Simulation summary

r2SCAN+rVV10 shifted to the HSE06 gap gives CsAt2 in I4/mmm a direct absorption at 589 nm of 23 per μm.
r2SCAN+rVV10 gives GeOSe in P2_1/c a rms displacement at 298 K (Ge, a) of 0.128 Å, a rms displacement at 298 K (Ge, b) of 0.107 Å, a rms displacement at 298 K (Ge, c) of 0.097 Å, a rms displacement at 298 K (O, a) of 0.139 Å, a rms displacement at 298 K (O, b) of 0.114 Å and a rms displacement at 298 K (O, c) of 0.174 Å.